Computed values

RhAl (Pm-3m), free-standing 1.84 nm diameter [100] nanowire, 60 atoms per repeat, as Al30Rh30
functional: PBEsol on rescaled r2SCAN geometries
remark: not checked against measurements
per-atom excess energy E_exc vs. bulk (0 K): 0.430 eV atom⁻¹
excess energy per unit nominal surface area at 0 K: 2.41 J/m^2

reaction Zr(CH3)* → Zr(CH2)* + H* on Si-terminated ZrSi2(021) (axes c < a < b)
functional: harmonic transition-state theory on RPBE//rev-vdW-DF2
remark: the barrier may be too low, as DFT didn't follow the whole path
decadic logarithm of the forward rate coefficient in s⁻¹ at 200 °C: -2.2
decadic logarithm of the forward rate coefficient in s⁻¹ at 300 °C: 0.1
decadic logarithm of the forward rate coefficient in s⁻¹ at 400 °C: 1.7
lg(k_rev/s⁻¹) at 300 °C, site-normalised, unit coverages: 4.4

H-covered diamond(100) at 23.7 H atoms/nm², starting from the clean (2×1) symmetric-dimer surface, removal of one surface atom as CH4(g), surface area of 1.01 nm² per cell
functional: HSE06//r2SCAN+rVV10
remark: not checked against measurements; a rebuilt layer, which a real surface needn't reach; an upper bound; r2SCAN+rVV10's magnetism here may be an artefact
lowest-energy removal cost among the sites examined, any ligands taken off the surface: 2.92 eV

bare Cu(111) versus amorphous SiO2 with 4.1 Si-CH3 per nm², initial uptake of HfCl4 with no inhibitor, at 10 Pa precursor
functional: transition-state theory on optB88-vdW//r2SCAN+rVV10 (no better than guessing on published processes)
remark: r2SCAN+rVV10 missed its lab check on sticking probabilities; first steps on ideal surfaces, not a film's selectivity; one patch of a glass that a learned potential made; the limits are for a further step that takes 1 s or no time; the slab may have a lower form; this approach missed its lab check on selectivity
lower limit of log10 of the uptake rate on Cu(111) over that on methylated SiO2 (150 °C): 7.5
lower limit of log10 of the uptake rate on Cu(111) over that on methylated SiO2 (250 °C): 3.7
lower limit of log10 of the uptake rate on Cu(111) over that on methylated SiO2 (350 °C): 1.1
upper limit of log10 of the uptake rate on Cu(111) over that on methylated SiO2 (150 °C): 15.5
upper limit of log10 of the uptake rate on Cu(111) over that on methylated SiO2 (250 °C): 13.3
upper limit of log10 of the uptake rate on Cu(111) over that on methylated SiO2 (350 °C): 11.7

*CH₃NCCH₂ → *CH₂CNCH₂ + *H on RuAl(100) (Al-terminated)
functional: harmonic transition-state theory on optB88-vdW//rev-vdW-DF2
remark: the same calculation in rev-vdW-DF2 missed its lab check on barriers; the barrier may be too low, as DFT didn't follow the whole path
decadic logarithm of the forward rate coefficient in s⁻¹ at 200 °C: 3.7
decadic logarithm of the forward rate coefficient in s⁻¹ at 300 °C: 5.3
decadic logarithm of the forward rate coefficient in s⁻¹ at 400 °C: 6.5
lg(k_rev/s⁻¹) at 300 °C, site-normalised, unit coverages: 6.2
log10 of the reaction probability per incident gas molecule at 300 °C: 0.0

rhombohedral Zr₂Al₄C₅ (zirconium aluminum carbide) (R-3m), crystal structure from r2SCAN
functional: LAK + Boltzmann transport with a constant mean free path
remark: the same calculation in r2SCAN missed its lab check; so anisotropic that a polycrystal's value can lie far from the mean
weak-field ordinary Hall coefficient at 295 K with the magnetic field along the a axis: 15.9 ×10⁻¹⁰ m³/C
ordinary Hall resistivity per unit field ρ_H/B at 295 K for weak B along c (negative for electron-like conduction): -4.56 ×10⁻¹⁰ m³/C
directionally averaged low-field Hall coefficient R_0 at T = 295 K: 9.09 ×10⁻¹⁰ m³/C

a 3-atom Au cluster on bare Si(100), with buckled dimers (p(2×2)), unreacted with the surface
functional: rev-vdW-DF2
remark: the same calculation in r2SCAN+rVV10 missed its lab check; may include a change of the surface itself; rests on an intact structure that is metastable against reacting with the surface
energy of the heaped or upright form less the flat-lying form: 1.05 eV

adsorbed PF₂ on the Ni-terminated (100) surface of δ-Ni₂Si (axis convention b < a < c)
functional: rev-vdW-DF2
shortest P–Ni bond length between adsorbate and surface: 2.18 angstrom
shortest P–Si bond length between adsorbate and surface: 2.77 angstrom
d_max(F-P) within the adsorbate: 1.61 angstrom

one Al atom on a free-standing GaS monolayer missing one S atom from its upper face
functional: RPBE on r2SCAN+rVV10 geometries
remark: the same calculation in r2SCAN+rVV10 missed its lab check; a lower state that displaces an atom of the sheet isn't counted
E_sheet + E_free atom − E_sheet+atom at the most stable site: 1.26 eV
energy at the global minimum site vs. adatom on the pristine sheet: -0.67 eV

amorphous phase of In-Ga-Zn-O with 4:2:3 cation stoichiometry, Ga atom (bonded to 4 O; 3.69 Å from the defect) at an O vacancy holding one H (charge -1; as H on metal; the missing O was bonded to 2 In and 2 Ga; nearest metals In at 1.5 Å, Zn at 1.7 Å, In at 2.3 Å, Ga at 2.8 Å and Ga at 3.7 Å)
functional: r2SCAN meta-GGA
remark: not checked against measurements; a learned potential made the glass; metals trap two of the electrons, and in HSE06 such forms are almost never as stable as charge +1; without the cell's charged background, about 0.2 eV higher per unit of positive charge; with the core hole its sign may differ
initial-state ΔBE(Ga 1s) vs. the Ga mean in the defect-free film: 0.06 eV
defect-induced initial-state shift in the Ga 1s binding energy of the same atom: 0.01 eV

jacutingaite (HgPt₂Se₃), crystal structure from r2SCAN
functional: r2SCAN + SOC
product of bulk resistivity and electron mean free path for current along a, with constant mean free path: 74.0 ×10⁻¹⁶ Ω m²
ρ₀λ product along c (constant mean free path approximation): 120 ×10⁻¹⁶ Ω m²
product of bulk resistivity and electron mean free path ρ_0λ (constant λ, conductivity averaged over directions): 84.9 ×10⁻¹⁶ Ω m²

amorphous Si₃N₄ with 4.3×10¹⁴ cm⁻² NH₂ and 4.3×10¹⁴ cm⁻² NH, reaction Mo(CO)6 → Mo(CO)5* + CO at a full inhibitor layer of acetylacetone (enol) (bound by Hacac + NH2* → C5H7O2* + NH3; 3.4 per nm²), less one molecule per cell,, in-plane cell area 1.16 nm², pressure of the gas 10 Pa
functional: transition-state theory on rev-vdW-DF2//r2SCAN+rVV10
remark: not checked against measurements; from a constrained structure, not a true saddle; its edge-sharing tetrahedra may be unusually reactive; one patch of a glass that a learned potential made; the slab has a lower form; with estimated vibrations
log10 of the surface reaction rate constant relative to the adsorbed state, k in s⁻¹, T = 250 °C: -7.7

the gas-phase ion-pair formation e⁻ + IrCl3 → IrCl2⁺ + Cl⁻ + e⁻
functional: ωB97M-V//ωB97X-D3(BJ)
remark: not checked against measurements
thermodynamic threshold (T = 0 K): 8.83 eV

amorphous InGaZnO4 (cooled at 270 K/ps), O atom (bonded to 2 In and 2 Zn; 2.82 Å from the defect) at an O vacancy (charge +2; the missing O was bonded to 2 In and 1 Zn; nearest metals Zn at 2.0 Å, In at 2.0 Å, In at 2.6 Å, Ga at 3.1 Å and Ga at 3.2 Å)
functional: HSE06 on r2SCAN geometries
remark: such values missed their lab check; a learned potential made the glass
¹⁷O C_Q: 3.59 MHz

gas-phase formation of MoH(O)Cl₃ and AlH₂Cl from MoOCl₄ and AlH₃ via ligand exchange
functional: ωB97X-D3(BJ)
Δ_rS(298 K, 1 bar): 31.3 J/(mol K)
ZPE correction to ΔH_rxn: 7.2 kJ mol⁻¹

Cu (111), bare, bis(cyclopentadienyl)cobalt adsorbed on a full inhibitor layer of acetylacetone (enol) (bound by Hacac → C5H7O2* + ½ H2; 2.7 per nm²), less one molecule per cell,, A = 1.48 nm² per cell
functional: transition-state theory on rev-vdW-DF2//r2SCAN+rVV10
remark: not checked against measurements; with estimated vibrations
Arrhenius activation energy for molecular desorption (250 °C): 0.93 eV
log10 of the rate coefficient for molecular desorption in s⁻¹ at 150 °C: 5.4
log10 of the rate coefficient for molecular desorption in s⁻¹ at 250 °C: 7.5
log10 of the rate coefficient for molecular desorption in s⁻¹ at 350 °C: 8.9